Calculated properties

Sc3TlB [R-3m], Se substituting for B, 1 in 7
functional: HSE06 hybrid DFT
density of states within about 0.4 eV of the Fermi energy: 0.498 states/eV per atom

FeLa2RuSi4 [Amm2], neutral vacancy on the Ru sublattice (VRu), 32 atoms per supercell
functional: r2SCAN meta-GGA
density of states within about 0.4 eV of the Fermi energy: 0.520 states/eV per atom

Hf3Te2 [I4/mmm], Cd substitutional on Hf (CdHf) (10-fold site), on 1 of 15 sublattice sites
functional: r2SCAN+rVV10
density of states within about 0.4 eV of the Fermi energy: 0.487 states/eV per atom

CNZr6 [P-31c], neutral native N interstitial (N_i), 32 atoms per supercell
functional: r2SCAN-L
density of states within about 0.4 eV of the Fermi energy: 0.865 states/eV per atom